Pt(111) (clean surface), ordered monolayer of the carboxylic acid C13H10O2 (R-COOH → RCOO* + ½ H2, R = biphenyl-4-yl), 4.28 molecules per square nanometre, with 2 in the computational cell
functional: r²SCAN+rVV10 on rev-vdW-DF2 geometries
remark: this kind of calculation missed its lab check; such changes were mostly too negative
change in work function on coating: -2.35 eV

YAG (yttrium aluminium garnet), Cr incorporated on the Y sublattice
functional: HSE06
remark: less sure for a partly filled d or f shell; the carriers may be the host's own; a charge may not be stable; the host's gap may be too narrow; this method missed its lab check
transition level above valence band (+2/+1): 0.50 eV
transition level below conduction band (+2/+1): 5.79 eV

ordered Hf0.5Zr0.5O2 in Pc, C–Si defect pair (C_O–Si_Hf), polar orthorhombic phase, Hf and Zr in alternate (001) planes, charge +1, spin 1/2, on the O site with 2 Hf and 1 Zr at a mean 2.11 Å, about C1 symmetry, nucleus: Zr with 7 O at 2.02 to 2.87 Å and 1 C at 2.45 Å, 2.45 Å from the atom with the most spin
functional: HSE06
remark: the isotropic part lacks core polarization
axial ⁹¹Zr hyperfine coupling b (A∥ = a + 2b): 0.78 MHz

aqueous-phase intermediate of Ge-Si bond breaking in cluster GeH(OH)2-SiH3 (SiGe model) by H2O, H3PO4-assisted, 3 further explicit waters, etchant at 1 mol/L, direct path with no adduct; at this point: with the bond broken and a new group on the center
functional: B3LYP-D4/C-PCM
Ge-Si distance (bond to the leaving group): 4.228 Å